compound & space group & system & method & remark & result \\
\hline
MgMnCo$_{2}$ & P4/mmm & - & HSE06 & doubtful: it relaxed to a cell whose proportions differ from the given one's by over 8% & D(E) averaged from about 0.2 eV below to about 0.2 eV above E$_{F}$ 0.405 states/eV per atom; spin polarisation of the electronic states near the Fermi level -28.77 %; Hill-averaged shear modulus G$_{H}$ 48.35 GPa; VRH-averaged elastic modulus E 116.8 GPa; C11 102.0 GPa; C12 55.82 GPa \\
Ta$_{3}$Nb$_{3}$As$_{3}$Sb$_{2}$P & C2 & at 6 GPa & PET-MAD-S 1.6 (machine-learned potential) & without LO-TO splitting & highest optical phonon frequency at Γ 364 cm⁻¹ \\
FrBe$_{2}$BO$_{3}$F$_{2}$ & R32 & - & GGA-PBEsol & - & elastic Debye temperature θ$_{D}$ 384.6 K \\
Zn5S4Te & P3m1 & - & TM & - & electron effective mass m* 0.17 m0 \\
Lu$_{2}$N & R-3m & - & HSE06 & - & elastic Debye temperature θ$_{D}$ 260.1 K \\
ordered Rb$_{0.5}$Li$_{0.5}$Br & Immm & at 4.5 GPa & WC & - & calculated smallest valence-to-conduction band gap at the same k-point 4.259 eV \\
Ti$_{3}$Nb & Amm2 & - & SCAN & doubtful: it includes the strain energy of another functional's geometry & enthalpy of formation 0.05 eV per atom \\
KTe & Pbam & - & r²SCAN & - & unit-cell parameter a 5.623 Å; unit-cell edge length b 10.82 Å; c-axis lattice parameter 4.740 Å; crystallographic density D$_{x}$ 3.838 g cm⁻³; ⟨d$_{NN}$⟩ 3.168 Å; min. Te–1NN distance 2.851 Å \\